First-principles data

crystal; case; theory; remark; length of the breaking Ir-F bond in the transition state [angstrom]; abs(ν_imag) at the TS, rigid slab [cm^-1]; Bader charge on the adsorbate in the transition state (net) [e]; ZPE difference between transition state and initial state [eV]
IrF(ads) → Ir(ads) + F(ads) on B-covered Ir(111) (23.3 B atoms/nm²); simulation cell of 1.03 nm² in the surface plane; rev-vdW-DF2; "the surface itself rearranges; the search may have missed a lower arrangement of the layer"; 2.12; 148; -0.84; -0.01